Simulation summary

MgVGe [P4/nmm], at 6 GPa by PBEsol+DMFT => largest lasting magnetic moment of any d shell in the paramagnetic regime 0.232 Bohr magnetons, largest unscreened (instantaneous) d-shell local moment 1.897 Bohr magnetons, quasiparticle mass enhancement 1.298
Ti₂S [P6₃/mmc] by PBEsol+DMFT => largest lasting magnetic moment of any d shell in the paramagnetic regime 0.127 Bohr magnetons, largest unscreened (instantaneous) d-shell local moment 1.616 Bohr magnetons, quasiparticle mass enhancement 1.196
manganese monogermanide [P2₁3], pressure: 5 GPa by PBEsol+DMFT => largest lasting magnetic moment of any d shell in the paramagnetic regime 1.438 Bohr magnetons, largest unscreened (instantaneous) d-shell local moment 2.379 Bohr magnetons, quasiparticle mass enhancement 3.067
ScNiF₆ [R3̄], pressure: 3 GPa by PBEsol+DMFT => largest lasting magnetic moment of any d shell in the paramagnetic regime 2.807 Bohr magnetons, largest unscreened (instantaneous) d-shell local moment 2.837 Bohr magnetons
CrSbF6 [R-3] by PBEsol+DMFT => largest lasting magnetic moment of any d shell in the paramagnetic regime 2.949 Bohr magnetons, largest unscreened (instantaneous) d-shell local moment 3.034 Bohr magnetons
C40 titanium disilicide by PBEsol+DMFT => largest lasting magnetic moment of any d shell in the paramagnetic regime 0.068 Bohr magnetons, largest unscreened (instantaneous) d-shell local moment 1.636 Bohr magnetons, quasiparticle mass enhancement 1.096
Nb₂BAs [P6₃/mmc] by PBEsol+DMFT => largest lasting magnetic moment of any d shell in the paramagnetic regime 0.000 Bohr magnetons, largest unscreened (instantaneous) d-shell local moment 1.692 Bohr magnetons, quasiparticle mass enhancement 1.059
MgZrPd2 [Fm-3m] by PBEsol+DMFT => largest lasting magnetic moment of any d shell in the paramagnetic regime 0.018 Bohr magnetons, largest unscreened (instantaneous) d-shell local moment 0.703 Bohr magnetons, quasiparticle mass enhancement 1.008
VAu [P4/nmm], pressure: 16 GPa by PBEsol+DMFT => largest lasting magnetic moment of any d shell in the paramagnetic regime 0.589 Bohr magnetons, largest unscreened (instantaneous) d-shell local moment 1.985 Bohr magnetons, quasiparticle mass enhancement 1.575
FePt2Ni [Cmmm] by PBEsol+DMFT => largest lasting magnetic moment of any d shell in the paramagnetic regime 2.819 Bohr magnetons, largest unscreened (instantaneous) d-shell local moment 2.982 Bohr magnetons
Co₃Rh [Pm3̄m] by PBEsol+DMFT => largest lasting magnetic moment of any d shell in the paramagnetic regime 0.894 Bohr magnetons, largest unscreened (instantaneous) d-shell local moment 1.690 Bohr magnetons, quasiparticle mass enhancement 2.320
Ti₃ZnIn₂ [P4/mmm] by PBEsol+DMFT => largest lasting magnetic moment of any d shell in the paramagnetic regime 0.464 Bohr magnetons, largest unscreened (instantaneous) d-shell local moment 1.750 Bohr magnetons, quasiparticle mass enhancement 1.471
W₄Rh [I4/mmm] by PBEsol+DMFT => largest lasting magnetic moment of any d shell in the paramagnetic regime 0.189 Bohr magnetons, largest unscreened (instantaneous) d-shell local moment 1.287 Bohr magnetons, quasiparticle mass enhancement 1.073
Sc3Co2Zn [P4/mmm] by PBEsol+DMFT => largest lasting magnetic moment of any d shell in the paramagnetic regime 0.220 Bohr magnetons, largest unscreened (instantaneous) d-shell local moment 1.429 Bohr magnetons, quasiparticle mass enhancement 1.350
HfVGa [P4/nmm] by PBEsol+DMFT => largest lasting magnetic moment of any d shell in the paramagnetic regime 0.351 Bohr magnetons, largest unscreened (instantaneous) d-shell local moment 1.922 Bohr magnetons, quasiparticle mass enhancement 1.246
B2 NiAl [Pm-3m], +4.5% shear strain between [001] and [110] by PBEsol+DMFT => largest lasting magnetic moment of any d shell in the paramagnetic regime 0.048 Bohr magnetons, largest unscreened (instantaneous) d-shell local moment 0.929 Bohr magnetons, quasiparticle mass enhancement 1.158
Y2Co2Cu [Immm], on the lattice of Y2Ir2Cu by PBEsol+DMFT => largest lasting magnetic moment of any d shell in the paramagnetic regime 0.371 Bohr magnetons, largest unscreened (instantaneous) d-shell local moment 1.471 Bohr magnetons, quasiparticle mass enhancement 1.536
BaSr₃Co₂Pd₂N₂ [Fmmm], +1% (010) biaxial strain by PBEsol+DMFT => largest lasting magnetic moment of any d shell in the paramagnetic regime 1.681 Bohr magnetons, largest unscreened (instantaneous) d-shell local moment 2.014 Bohr magnetons
MnPd₂Pb [Fm3̄m] by PBEsol+DMFT => largest lasting magnetic moment of any d shell in the paramagnetic regime 4.030 Bohr magnetons, largest unscreened (instantaneous) d-shell local moment 4.101 Bohr magnetons
Nb3Mo2Pd [P4/mmm] by PBEsol+DMFT => largest lasting magnetic moment of any d shell in the paramagnetic regime 0.159 Bohr magnetons, largest unscreened (instantaneous) d-shell local moment 1.748 Bohr magnetons, quasiparticle mass enhancement 1.117
ZrTiAu [I4mm] by PBEsol+DMFT => largest lasting magnetic moment of any d shell in the paramagnetic regime 0.110 Bohr magnetons, largest unscreened (instantaneous) d-shell local moment 1.642 Bohr magnetons, quasiparticle mass enhancement 1.083
CoNiCu4 [P4/mmm] by PBEsol+DMFT => largest lasting magnetic moment of any d shell in the paramagnetic regime 1.169 Bohr magnetons, largest unscreened (instantaneous) d-shell local moment 1.682 Bohr magnetons, quasiparticle mass enhancement 2.994
Sr₂FeAuO₆ [R3̄] by PBEsol+DMFT (remark: not the ground state) => largest lasting magnetic moment of any d shell in the paramagnetic regime 3.769 Bohr magnetons, largest unscreened (instantaneous) d-shell local moment 3.928 Bohr magnetons
L12 CrNi₃ by PBEsol+DMFT => largest lasting magnetic moment of any d shell in the paramagnetic regime 2.734 Bohr magnetons, largest unscreened (instantaneous) d-shell local moment 3.222 Bohr magnetons